First-principles data

Calculations on Fe_Ti in rutile titania (P4₂/mnm, no. 136) (N↑ − N↓ equivalent to 4 μB at q = 0 and 5 μB at q = -1) with r²SCAN (remark: depends on the cell's size; such values missed their lab check) yield a relaxation energy (charge 0, from the geometry of charge -1) of 0.89 eV, a Huang Rhys factor (charge 0, from the geometry of charge -1) of 18, an effective phonon energy (charge 0, along the 0/-1 configuration coordinate) of 43 meV, a relaxation energy (charge -1, from the geometry of charge 0) of 1.14 eV, a Huang Rhys factor (charge -1, from the geometry of charge 0) of 23 and an effective phonon energy (charge -1, along the 0/-1 configuration coordinate) of 44 meV. With DD-r2SCAN, we obtain for Tc_Al in wurtzite aluminium nitride (net spin moment: 4 μB for charge 0, 5 μB for charge -1, metastable defect configuration for charge 0) (remark: such values missed their lab check) a relaxation energy (charge 0, from the geometry of charge -1) of 0.93 eV, a Huang Rhys factor (charge 0, from the geometry of charge -1) of 20, an effective phonon energy (charge 0, along the 0/-1 configuration coordinate) of 40 meV, a relaxation energy (charge -1, from the geometry of charge 0) of 0.96 eV, a Huang Rhys factor (charge -1, from the geometry of charge 0) of 21 and an effective phonon energy (charge -1, along the 0/-1 configuration coordinate) of 39 meV. With HISS, we obtain for a nearest-neighbor Au_Si–Oᵢ pair in diamond cubic elemental silicon (Fd3̄m, no. 227) (N↑ − N↓ equivalent to 0 μB at q = +1 and 1 μB at q = 0) (remark: such values missed their lab check) a relaxation energy (charge +1, from the geometry of charge 0) of 0.12 eV, a Huang Rhys factor (charge +1, from the geometry of charge 0) of 5.6, an effective phonon energy (charge +1, along the +1/0 configuration coordinate) of 21 meV, a relaxation energy (charge 0, from the geometry of charge +1) of 0.12 eV, a Huang Rhys factor (charge 0, from the geometry of charge +1) of 5.7 and an effective phonon energy (charge 0, along the +1/0 configuration coordinate) of 21 meV. Calculations on C on O's site in rutile SnO2 (P42/mnm) (net spin 1 μB at charge +5 and 0 μB at charge +4, in a metastable form at charge +5) with HSE (remark: it has rearranged away from the named sites; one charge is never the lowest (negative U); the same atoms are lower as another defect; a lower electronic state was found; an unsure charge correction; such values missed their lab check) yield a relaxation energy (charge +5, from the geometry of charge +4) of 1.74 eV, a Huang Rhys factor (charge +5, from the geometry of charge +4) of 67, an effective phonon energy (charge +5, along the +5/+4 configuration coordinate) of 23 meV, a relaxation energy (charge +4, from the geometry of charge +5) of 1.30 eV, a Huang Rhys factor (charge +4, from the geometry of charge +5) of 37 and an effective phonon energy (charge +4, along the +5/+4 configuration coordinate) of 31 meV. Calculations on Au_Zn in wurtzite zinc(II) oxide (N↑ − N↓ equivalent to 0 μB at q = +1 and 1 μB at q = 0) with HISS (remark: a lower electronic state was found; such values missed their lab check) yield a relaxation energy (charge +1, from the geometry of charge 0) of 1.51 eV and a relaxation energy (charge 0, from the geometry of charge +1) of 2.10 eV. With HSE, we obtain for F on C's site next to a vacancy of C in 4H-SiC (P63mc) (on the quasi-cubic site of C and the quasi-cubic site of C, net spin 0 μB at charge +1 and 1 μB at charge 0, in a metastable form at charge +1) (remark: such values missed their lab check) a relaxation energy (charge +1, from the geometry of charge 0) of 0.61 eV and a relaxation energy (charge 0, from the geometry of charge +1) of 0.53 eV. With HISS, we obtain for a nearest-neighbor F_O–V_O pair in α-quartz silicon dioxide (P3₂21, no. 154) (net spin moment: 1 μB for charge 0, 0 μB for charge -1, metastable defect configuration for charge 0) (remark: it has rearranged away from the named sites; such values missed their lab check) a relaxation energy (charge 0, from the geometry of charge -1) of 2.68 eV and a relaxation energy (charge -1, from the geometry of charge 0) of 3.59 eV. With HISS, we obtain for Ga_Zr in monoclinic zirconium oxide (P2₁/c, no. 14) (net spin moment: 2 μB for charge +1, 1 μB for charge 0, metastable defect configuration for charge +1) (remark: the same atoms are lower as another defect; from an extrapolated curve; such values missed their lab check) a relaxation energy (charge +1, from the geometry of charge 0) of 1.31 eV and a Huang Rhys factor (charge +1, from the geometry of charge 0) of 34. With r²SCAN, we obtain for As on O's site in bixbyite In2O3 (Ia-3) (net spin 0 μB at charge +3 and 1 μB at charge +2, in a metastable form at charge +3) (remark: it has rearranged away from the named sites; a lower electronic state was found; one charge is never the lowest (negative U); such values missed their lab check) a relaxation energy (charge +3, from the geometry of charge +2) of 1.77 eV. Calculations on a nearest-neighbor Zn_Al–Hᵢ pair in corundum (aluminium oxide) (N↑ − N↓ equivalent to 1 μB at q = -1 and 0 μB at q = -2) with DD-r2SCAN (remark: one charge is never the lowest (negative U); the pair isn't bound at some charges; such values missed their lab check) yield a relaxation energy (charge -1, from the geometry of charge -2) of 2.21 eV, a Huang Rhys factor (charge -1, from the geometry of charge -2) of 44, an effective phonon energy (charge -1, along the -1/-2 configuration coordinate) of 45 meV, a relaxation energy (charge -2, from the geometry of charge -1) of 2.29 eV, a Huang Rhys factor (charge -2, from the geometry of charge -1) of 41 and an effective phonon energy (charge -2, along the -1/-2 configuration coordinate) of 51 meV. With HISS, we obtain for a nearest-neighbor P_N–Fᵢ pair in wurtzite gallium(III) nitride (net spin moment: 1 μB for charge +2, 0 μB for charge +1, metastable defect configuration for charge +1) (remark: it has rearranged away from the named sites; one charge is never the lowest (negative U); such values missed their lab check) a relaxation energy (charge +2, from the geometry of charge +1) of 0.83 eV, a Huang Rhys factor (charge +2, from the geometry of charge +1) of 26, an effective phonon energy (charge +2, along the +2/+1 configuration coordinate) of 28 meV, a relaxation energy (charge +1, from the geometry of charge +2) of 0.68 eV, a Huang Rhys factor (charge +1, from the geometry of charge +2) of 21 and an effective phonon energy (charge +1, along the +2/+1 configuration coordinate) of 27 meV. Calculations on a vacancy of C next to a vacancy of C in C (Fd-3m) (net spin 0 μB at charge +2 and 1 μB at charge +1) with HSE (remark: such values missed their lab check) yield a relaxation energy (charge +2, from the geometry of charge +1) of 0.11 eV, a Huang Rhys factor (charge +2, from the geometry of charge +1) of 1.4, an effective phonon energy (charge +2, along the +2/+1 configuration coordinate) of 74 meV, a relaxation energy (charge +1, from the geometry of charge +2) of 0.11 eV, a Huang Rhys factor (charge +1, from the geometry of charge +2) of 1.4 and an effective phonon energy (charge +1, along the +2/+1 configuration coordinate) of 76 meV.